Compound & Space group & Functional & Remark & a-axis ρ₀λ figure of merit in the constant-mean-free-path approximation [×10⁻¹⁶ Ω m²] & b-axis ρ₀λ figure of merit in the constant-mean-free-path approximation [×10⁻¹⁶ Ω m²] & c-axis ρ₀λ figure of merit in the constant-mean-free-path approximation [×10⁻¹⁶ Ω m²] & Product of bulk resistivity and electron mean free path, averaged over current directions, with constant mean free path [×10⁻¹⁶ Ω m²] \\
\hline
LuAlSi & No. 63 & TASK & not checked against measurements & 12.9 & 32.3 & 20.5 & 19.1 \\
Pt$_{3}$Ge$_{2}$ & No. 63 & r²SCAN with spin–orbit coupling & not checked against measurements; the lattice has imaginary phonons at 295 K in one or more functionals & 9.72 & 17.8 & 17.5 & 13.9 \\
Lu2Ni2Al & Immm & RPBE & not checked against measurements & 9.18 & 26.0 & 13.1 & 13.4 \\